Formula, Symmetry, Case, Functional, Result
Nb₁₂BeAl₄SiC₆, P-6, -, r²SCAN, bulk modulus 189 GPa
MoTeSe, P-6m2, -, r2SCAN+rVV10, bulk modulus 45 GPa
Y9Mg17, Cmmm, -, r²SCAN, formation energy -0.09 eV/atom
Sc₁₂Hf₆Ti₆C₁₇, P-3m1, -, r²SCAN, formation energy -0.77 eV/atom
(112) CrIn₂SnAs₄ surface, I-42m, -, r2SCAN+rVV10, surface energy 0.72 J/m2
La₃AuN, Cmcm, -, PBEsol, formation energy -0.89 eV/atom
CuPd2WTe4, P-42m, (102) surface, r2SCAN+rVV10, surface energy 0.73 J/m2
Na₂PaBr₆, Pnnm, -, r2SCAN+rVV10, formation energy -1.74 eV/atom
Hf27Te8Se10, I4mm, no spin, r2SCAN+rVV10, volume 22.5 Å³/atom
La₄Ru, I4₁/amd, -, r²SCAN, shear modulus 16 GPa; Young's modulus 40 GPa
SrSiO₃, C2/c, -, HSE06, calculated least direct gap 6.47 eV
Zr₁₂O₂₃, P1, -, r²SCAN, bulk modulus 155 GPa